Simulation summary

## MgNiRh2 in P4/mmm
DFT (r2SCAN) results
states at the Fermi level per eV per atom of its element (Ni 3d): 0.58
states at the Fermi level per eV per atom of its element (Rh 4d): 0.65

## CoY₃C₄ in Immm, no. 71
DFT (r2SCAN) results
states at the Fermi level per eV per atom of its element (Y 4d): 0.38
states at the Fermi level per eV per atom of its element (Co 3d): 0.41
states at the Fermi level per eV per atom of its element (C 2p): 0.26